Computed values

formula, case, theory, remark, O–C bond length [Å], distance from O to the nearest surface Hf atom [Å], max. O-Hf bond length (adsorbate-substrate) [Å], vertical position with respect to the top non-H surface atom prior to adsorption [Å]
a-HfO2 with F coverage of 6.7 nm⁻², "O atom (bonded to C, and to 2 Hf of the surface) of intact adsorbed HCOOH, coverage = 0.84/nm2", r2SCAN+rVV10, "one small patch, and a learned potential made the glass; the surface is metastable, as it has a lower form; at best metastable, as a reacted form is lower; a bond of the surface opens", 1.25, 2.23, 2.64, -1.8